Simulation summary

| Formula | Symmetry | Functional | Calculated band gap [eV] |
|---|---|---|---|
| NaBa24N8F23 | Cm | r²SCANh | 0.73 |